Simulation summary

Crystal  Symmetry  Functional  Result  experiment
chalcopyrite CdSiAs2  I-42d  DD-r2SCANH with spin-orbit coupling  computed bandgap 1.7 eV  band gap = 1.6 eV (chalcopyrite, 298 K)
CaTiB2O6  C2/c, No. 15  DFT (r2SCAN)  net magnetic moment μ 0.0 Bohr magnetons per atom  -
α-K2ZnBr4  -  hybrid DFT (HSE06)  computed bandgap 4.9 eV  -
Ca3La8N9H2  C2/m, No. 12  r2SCAN+rVV10  net magnetic moment μ 0.0 Bohr magnetons per atom  -
GaP with Be impurities at 10^15.6 cm⁻³, grown at 750 °C under conditions corresponding to 0 on a scale from anion-poor (0) to anion-rich (1)  -  HSE (33% exact exchange) defect and phase energies in mass action  supersaturation Δμ -0.931 eV  -
SrZn  Pnma  DFT (r2SCAN)  computed bandgap 0.0 eV  -
spinel Sn2GeN4  -  r2SCAN+rVV10  net magnetic moment μ 0.0 Bohr magnetons per atom  -
BeInF3  Pca21, No. 29  r2SCAN+rVV10  net magnetic moment μ 0.0 Bohr magnetons per atom  -